DFT results

r2SCAN on HSE06 geometries run on wurtzite gallium nitride, Cd–Mn complex (CdGa–MnGa), charge 0, spin 3/2, about Cs symmetry, nucleus: Mn with 4 N at 1.79 to 1.94 Å, part of the defect and with the most spin (remark: transition-metal guests' couplings missed their lab check; the orbital term is left out, and may be large) finished: A_iso(⁵⁵Mn) = -65.4 MHz, ⁵⁵Mn dipolar HFC constant (A∥ − A_iso)/2 = -39.7 MHz
DD-PBE0 on HSE06 geometries run on zinc-blende Si0.5Ge0.5, Mn interstitial defect (Mn_i), an ordered alloy, charge +2, spin 5/2, about Td symmetry, nucleus: Mn with 4 Si at 2.51 to 2.52 Å and 6 Ge at 2.83 Å, part of the defect and with the most spin (remark: transition-metal guests' couplings missed their lab check; the orbital term is left out, and may be large) finished: A_iso(⁵⁵Mn) = -77.8 MHz, ⁵⁵Mn dipolar HFC constant (A∥ − A_iso)/2 = 0.00 MHz